Simulation summary

HfRhGe(10-10) surface (P-62m), 5.7 Å thick by r2SCAN -> DOS near EF (about ±0.2 eV) 0.639 states/eV per atom
CdHg4ZnS6 (Cm), (010) surface, 12.2 Å film by r2SCAN -> IP 6.02 eV
Ti4VGe3 (I4/mcm) by HSE12s -> calculated bandgap 0.00 eV
Ti8Ir2Ga (C2/m), (100) surface, 11.3 Å film by PBEsol -> γ_surf 2.50 J/m²
MgZrPdZn (F-43m), neutral Mg vacancy, 32-atom supercell, referenced to the pure elements by PET-OMat-S (machine-learned potential) -> energy of formation 2.22 eV
BiSb₃S₂Te₄ (Pm), 2D sheet, 1L nanosheet by HSE06+D3 -> cleavage energy Ecl 0.23 J/m²
MnP-type ZrTe(1 1 0) surface, 10.0 Å thick by r2SCAN -> electron work function 3.83 eV
SnGe2Si4 (R3m), neutral Si vacancy (site 5 of 8), 42-atom cell, from the pure elements by TM (remark: doubtful: it includes the strain energy of another functional's geometry) -> energy of formation 1.19 eV
AuSbTe(1 1 0) surface (C2/c), 12.6 Å thick by PBEsol (remark: doubtful: the gap is so narrow that the bands may be crossed or inverted) -> calculated direct gap Eg,dir 0.154 eV
ULa₂O₆ (P-3m1) by BLYP -> atomic volume 15.3 Å³ per atom
BaZnSn(11-20) surface (P6₃/mmc), 9.3 Å thick by r2SCAN -> IP 3.19 eV
OsRh₄ (C2/m) by SevenNet-0 (machine-learned potential) -> elastic tensor component C44 48.77 GPa, Hill-averaged Poisson ratio 0.394, aggregate compressional wave velocity VP 4.951 km/s, S-wave velocity of the polycrystalline material 2.072 km/s, Debye temperature ΘD from the average sound velocity 287.1 K
Sn₃Ge₂Si₇ (Cm), Ge-site Ga (next to 4 Si), 1/6 substitution by r2SCAN -> DOS near EF (about ±0.4 eV) 0.074 states/eV per atom
AgCuTeO(1 0 0) surface (P4/nmm), 3.8 Å thick by PBEsol (remark: doubtful) -> DOS near EF (about ±0.2 eV) 0.342 states/eV per atom
Sc₃Cu₃SiGe₂(10-10) surface (P-62m), 22.2 Å thick by r2SCAN -> calculated bandgap 0.00 eV
W₂As₃ (C2/m), W-site Co (6-fold site), 1/12 substitution by r2SCAN -> DOS near EF (about ±0.4 eV) 0.349 states/eV per atom
hcp Ru (P63/mmc), (10-11) surface, 10.2 Å film by MS-B86bl (remark: doubtful: it includes the strain energy of another functional's geometry) -> γ_surf 3.25 J/m²
Hf₃ZrC₂N₂(0 1 0) surface (C2/m), 4.9 Å thick by r2SCAN -> average nearest-neighbor distance ⟨dNN⟩ 2.223 Å, separation of the film's two opposite outermost atomic planes 3.250 Å, shortest interatomic distance d_min 2.189 Å
MgZrIrAl (F-43m) by r2SCAN -> formation energy per atom -0.75 eV/atom
TaNb₂MoC₂ (P3m1), C-site Si (next to 6 Nb), 1/8 substitution by HSE06 -> ΔE_sub 3.88 eV
Ca4Ag3AuPb8 (I-42m) by r²SCAN+SOC (remark: doubtful: it includes the strain energy of another functional's geometry) -> energy of mixing ΔE_mix (reference states: CaAgPb₂ and CaAuPb₂, both in space group P4/nmm) -2.450 meV per atom
Sc4CoRu3C8 (I-42m) by PBEsol -> DOS near EF (about ±0.4 eV) 0.434 states/eV per atom, ω_max(Γ) of the simulation cell 1216 1/cm, energy of mixing ΔE_mix (reference states: ScRuC₂ and ScCoC₂, both in space group P4/nmm) 1.093 meV per atom
YZrP2 (R-3m), neutral P interstitial, 28-atom cell, from the pure elements by r²SCAN+D3(BJ) -> energy of formation 3.56 eV
Sc₄RuCo(1 0 0) surface (I422), 12.5 Å thick by N12 -> DOS near EF (about ±0.2 eV) 0.895 states/eV per atom